Simulation summary

NbBO₄ [I4₁/amd, #141] was studied in first-order quasi-harmonic phonons in HSE06 (with r2SCAN's k-mesh correction), where its max. CLTE in any direction (300 K, HSE06) equals 3.6 ppm/°C.

rutile GeO2 [P42/mnm] was studied in first-order quasi-harmonic phonons in HSE06 (with r2SCAN's k-mesh correction), where its max. CLTE in any direction (300 K, HSE06) equals 6.9 ppm/°C.

Within first-order quasi-harmonic phonons in HSE06 (with r2SCAN's k-mesh correction), CaPt₃O₆ (calcium platinum oxide) [Cmmm, #65] is found to have a max. CLTE in any direction (300 K, HSE06) of 5.2 ppm/°C.